Simulation summary

| formula | symmetry | system | experiment | functional | remark | average electron effective mass [m0] |
|---|---|---|---|---|---|---|
| LiF | Fm-3m | - | - | GLLB-SC | - | 0.90 |
| Sr2ZnP2 | I4/mmm | - | - | GGA-PBEsol | - | 0.42 |
| Zn2SiO4 | #227 | - | - | LDA+U | - | 0.33 |
| ZrSiC2 | #186 | - | - | GGA-PBEsol | - | 0.45 |
| SrS | #225 | using the BaS cell parameters | - | revTPSS | - | 0.46 |
| GaAl3As4 | #121 | - | - | GGA-PBEsol | doubtful | 0.33 |
| CaF2 | #225 | +2% (111) biaxial strain | - | DFT-LDA | - | 0.55 |
| ScAl2N3 | #119 | - | - | SCAN | - | 0.48 |
| YAlN2 | P3m1 | +3% biaxial strain in the (0001) plane | - | GGA-PBEsol | - | 0.23 |
| TiSiC2 | #156 | - | - | GGA-PBEsol | doubtful | 0.26 |
| KH | Fm-3m | - | - | GGA-PBEsol | - | 0.50 |
| InBPSb | #160 | +1.5% (0001) biaxial strain | - | GGA-PBEsol | - | 0.21 |
| PbTiO3 | #99 | P = 8 GPa | - | GGA-PBEsol | doubtful | 0.67 |
| zinc-blende BN | - | - | - | DFT-LDA | - | 0.38 |
| CaO | - | +3.6% (001) biaxial strain | unstrained CaO (phase not stated): electron mass 0.5 m_e (700 K, Hall mobility) | r2SCAN meta-GGA | - | 0.59 |
| CaCl2 | #225 | - | - | rSCAN | - | 0.78 |